{"formula": "InGaZnO glass (atomic ratio In:Ga:Zn:O = 14.3:14.3:14.3:57.1)", "case": "Ce on the In site (Ce_{In}), site-averaged", "xc": "HSE06 hybrid DFT", "remark": "this method missed its lab check; a learned potential made the glass; often inside a band", "vertical charge transition level above the VBM, charge +1 to 0 [eV]": 3.28, "E_CBM − ε_vert(+1→0) [eV]": -0.64}